Task: estimate the r2SCAN result for a substitutional Mg impurity in alpha-tin (1/32 substitution).
Answer: lattice constant a 6.562 Å, mean distance from the doped site to its 4 nearest neighbours 2.784 Å and change in volume per atom -0.218 %

Task: estimate the MACE-MPA-0 (machine-learned potential) result for a neutral Sb vacancy in Pd5Au2Sb (C2/m) (pure-element reservoirs, 32-atom supercell).
Answer: formation energy 2.93 eV

Q: What does r2SCAN give for the Zr2IrZn (010) surface (P21/m) (6.5 Å slab)?
A: The work function is 3.93 eV.

Q: What does OFR2 give for Sn incorporated on the Ga sublattice (site 1 of 2) in SrGa4O7 (C2/c) (1/8 substitution) (remark: doubtful: it includes the strain energy of another functional's geometry)?
A: The substitution energy is 2.33 eV.

Task: estimate the PBEsol result for Y4RhNi (C2/c).
Answer: lowest optical phonon at the zone centre (negative if imaginary) 25.65 cm⁻¹

Q: What does r2SCAN+SOC give for Zr incorporated on the Ti sublattice (3-fold site) in Ti8SiC3 (R-3m) (1/16 substitution)?
A: The density of states within about 0.4 eV of the Fermi level is 0.640 states/eV per atom.

Task: estimate the PBEsol result for Hf3CP (Cmcm).
Answer: density of states within about 0.4 eV of the Fermi level 0.368 states/eV per atom

Q: What does WC give for rubidium manganese trichloride (P4/mbm) (remark: not the ground state)?
A: The net magnetic moment is 1.00 μB/atom.